{"formula": "hexagonal ZnKSb(11-20) surface", "sg": "#187", "case": "6.7 Å thick film", "xc": "HSE06", "nearest-neighbor distance averaged over all atoms [Å]": 2.831, "film thickness measured between the outermost atomic centers [Å]": 4.969, "minimum distance between any two atoms [Å]": 2.487}
{"formula": "tetragonal Al3IrLa(100) surface", "sg": "#107", "case": "10.7 Å thick film", "xc": "MACE-MPA-0 (machine-learned potential)", "specific surface energy [J m-2]": 1.21}
{"formula": "NiAu2In", "sg": "I4/mmm", "case": "(100) surface, 4.0 Å film", "xc": "PBEsol", "DOS near EF (about ±0.2 eV) [states/eV per atom]": 0.597}
{"formula": "CoNi2Cu3Al6", "sg": "Cmmm", "case": "Au substituting for Ni, 1 in 4", "xc": "r2SCAN", "DOS near EF (about ±0.4 eV) [states/eV per atom]": 0.239, "spin polarization near EF [%]": -12.19}
{"formula": "Ag2HgSnSe2Te2", "sg": "C2", "case": "Cu substituting for Ag, 1 in 8", "xc": "HSE06", "ΔE_sub [eV]": -0.10}
{"formula": "CaRhGa3", "sg": "I4mm", "case": "(100) surface, 10.5 Å film", "xc": "HSE06", "work function Φ [eV]": 3.83}
{"formula": "monoclinic In2Tl3I5(100) surface", "sg": "#12", "case": "14.0 Å thick film", "xc": "PBEsol", "remark": "doubtful: the cells may differ in a second way, such as a distortion that only some of them made, so their differences needn't come from the stated change", "VBM depth below vacuum [eV]": 5.28}
{"formula": "monoclinic Nb2NiS6", "sg": "#12", "xc": "HSE06", "DOS near EF (about ±0.4 eV) [states/eV per atom]": 0.079}
{"formula": "Fe2Co4Si3Ge", "sg": "Pmm2", "xc": "r2SCAN", "remark": "doubtful: it includes the strain energy of another functional's geometry", "formation energy [eV atom⁻¹]": -0.21}
{"formula": "triclinic Bi5SbSe2Te7", "sg": "#1", "case": "neutral bismuth interstitial, pure-element reservoirs, 30-atom supercell", "xc": "LDA", "remark": "doubtful: it includes the strain energy of another functional's geometry", "formation enthalpy [eV]": 1.40}
{"formula": "rhombohedral Cd8S6SeTe", "sg": "#160", "xc": "HSE06", "calculated widest gap in the density of states around EF [eV]": 0.543, "calculated highest occupied to lowest unoccupied eigenvalue gap [eV]": 0.543}
{"formula": "monoclinic Al9Ni2", "sg": "#14", "case": "neutral nickel vacancy, calculated in a cell of 44 atoms", "xc": "PBEsol", "DOS near EF (about ±0.4 eV) [states/eV per atom]": 0.340}